Simulation summary

rearranged form of bare C54-TiSi2(001), after adsorbing 3.8 I per nm², reaction 1/2 I2(g) → I(surface), 1.57 nm² cell by RPBE//r2SCAN+rVV10 (remark: not checked against measurements; a rebuilt layer, which a real surface needn't reach; r2SCAN+rVV10's magnetism here may be an artefact) -> mean energy change of the reaction on going from zero to this coverage -1.47 eV, coverage-averaged reaction energy, 0.6 nm⁻² → this coverage -1.49 eV
initially clean ZrN(100) after adsorption of 1.2 F atoms per nm², reaction 1/2 F2(g) → F(surface), in-plane supercell area: 0.84 nm2 by RPBE//r2SCAN+rVV10 (remark: not checked against measurements) -> mean energy change of the reaction on going from zero to this coverage -4.74 eV
Ge(100)-(2×1)-H with H–Ge–Ge–H dimers, after uptake of 3.1 O per nm², reaction H2O(g) → O(surface) + H2(g), in-plane supercell area: 1.28 nm2 by RPBE//r2SCAN+rVV10 (remark: r2SCAN+rVV10 missed its lab check on metals; a rebuilt layer, which a real surface needn't reach) -> mean energy change of the reaction on going from zero to this coverage 0.01 eV
rearranged form of bare monoclinic ZrO2(001), after adsorbing 11.2 HCl per nm², reaction HCl(g) → HCl(surface, split or whole), 1.07 nm² cell by RPBE//r2SCAN+rVV10 (remark: not checked against measurements; a rebuilt layer, which a real surface needn't reach) -> mean energy change of the reaction on going from zero to this coverage -0.51 eV, coverage-averaged reaction energy, 8.4 nm⁻² → this coverage -0.10 eV
initially bare amorphous-phase Al2O3 with 7.2 × 10¹⁴ S atoms/cm² incorporated in place of O, reaction O(surface) + 1/2 S2(g) → S(surface) + 1/2 O2(g), in-plane supercell area: 1.11 nm2 by r2SCAN+rVV10 (remark: not checked against measurements; a rebuilt layer, which a real surface needn't reach; one patch of a glass that a learned potential made) -> mean energy change of the reaction on going from zero to this coverage 2.32 eV
hexagonal La2O3(0001), originally bare, with an adsorbed HBr density of 1.7 nm⁻², reaction HBr(g) → HBr(surface, split or whole), in-plane supercell area: 1.20 nm2 by rev-vdW-DF2//r2SCAN+rVV10 (remark: not checked against measurements) -> mean energy change of the reaction on going from zero to this coverage -1.91 eV, coverage-averaged reaction energy, 0.8 nm⁻² → this coverage -2.04 eV
Br/Nb(110) with 9.8 Br atoms nm⁻² adsorbed on the originally clean surface, reaction 1/2 Br2(g) → Br(surface), in-plane supercell area: 0.92 nm2 by r2SCAN+rVV10 (remark: this method missed its lab check) -> mean energy change of the reaction on going from zero to this coverage -2.86 eV, coverage-averaged reaction energy, 6.5 nm⁻² → this coverage -1.80 eV
diamond(100)-(2×1), with one H on each dimer atom, after replacing 11.9 H per nm² by Br, reaction H(surface) + HBr(g) → Br(surface) + H2(g), in-plane supercell area: 1.01 nm2 by rev-vdW-DF2//r2SCAN+rVV10 (remark: r2SCAN+rVV10 missed its lab check on metals; a rebuilt layer, which a real surface needn't reach) -> mean energy change of the reaction on going from zero to this coverage 1.71 eV, coverage-averaged reaction energy, 7.9 nm⁻² → this coverage 3.65 eV
AlN(0001) carrying 0.75 F per outermost Al atom, with 2.0 N/nm² each replaced by 3 F, reaction N(surface) + 3/2 F2(g) → 3 F(surface) + 1/2 N2(g), in-plane supercell area: 1.00 nm2 by RPBE//r2SCAN+rVV10 (remark: not checked against measurements; a rebuilt layer, which a real surface needn't reach; the polar slab has an unscreened field) -> mean energy change of the reaction on going from zero to this coverage -10.82 eV
reconstructed SiO2 (α-cristobalite) (101) with NH2, after replacing 3.7 NH2 per nm² by F, reaction NH2(surface) + HF(g) → F(surface) + NH3(g), in-plane supercell area: 1.63 nm2 by RPBE//r2SCAN+rVV10 (remark: not checked against measurements; the surface is metastable, as it has a lower form) -> mean energy change of the reaction on going from zero to this coverage -0.90 eV, coverage-averaged reaction energy, 2.5 nm⁻² → this coverage -0.83 eV
originally bare (010) face of alpha-MoO3 after uptake of 5.4 HCl molecules per square nanometer, reaction HCl(g) → HCl(surface, split or whole), in-plane supercell area: 1.29 nm2 by rev-vdW-DF2//r2SCAN+rVV10 (remark: not checked against measurements; a rebuilt layer, which a real surface needn't reach; the slab may be too thin) -> mean energy change of the reaction on going from zero to this coverage -0.32 eV, coverage-averaged reaction energy, 3.1 nm⁻² → this coverage -0.36 eV
aminated (001) surface of monoclinic HfO2, bearing bridging NH2 and OH at 3.8 and 3.8 nm⁻², respectively, after adsorbing 7.6 HF per nm², reaction HF(g) → HF(surface, split or whole), in-plane supercell area: 1.05 nm2 by HSE06//r2SCAN+rVV10 (remark: not checked against measurements; a rebuilt layer, which a real surface needn't reach; the starting surface has a lower form) -> mean energy change of the reaction on going from zero to this coverage -1.54 eV, coverage-averaged reaction energy, 5.7 nm⁻² → this coverage -1.16 eV
bare tetragonal SrTiO3(001), SrO-ended, after 0.8 O per nm² were each replaced by 2 Br, reaction O(surface) + 2 HBr(g) → 2 Br(surface) + H2O(g), in-plane supercell area: 1.21 nm2 by HSE06//r2SCAN+rVV10 (remark: not checked against measurements) -> mean energy change of the reaction on going from zero to this coverage -3.83 eV
β-Si3N4 (10-10) facet taken from the bare state to a loading of 3.0 adsorbed HBr per nm², reaction HBr(g) → HBr(surface, split or whole), in-plane supercell area: 1.32 nm2 by HSE06//r2SCAN+rVV10 (remark: not checked against measurements; a rebuilt layer, which a real surface needn't reach) -> mean energy change of the reaction on going from zero to this coverage -4.04 eV, coverage-averaged reaction energy, 2.3 nm⁻² → this coverage -3.56 eV
initially bare 4H-SiC(11-20) after adsorption of 18.6 Cl per nm², reaction HCl(g) → Cl(surface) + 1/2 H2(g), in-plane supercell area: 1.07 nm2 by rev-vdW-DF2//r2SCAN+rVV10 (remark: r2SCAN+rVV10 missed its lab check on metals; a rebuilt layer, which a real surface needn't reach) -> mean energy change of the reaction on going from zero to this coverage -0.59 eV
(2×1) O/W(110) surface (1/2 ML O in 3-fold hollows) with an additional 14.2 adsorbed F per nm², reaction 1/2 F2(g) → F(surface), in-plane supercell area: 1.13 nm2 by RPBE//r2SCAN+rVV10 (remark: r2SCAN+rVV10 missed its lab check; a rebuilt layer, which a real surface needn't reach) -> mean energy change of the reaction on going from zero to this coverage -3.15 eV, coverage-averaged reaction energy, 10.6 nm⁻² → this coverage -3.09 eV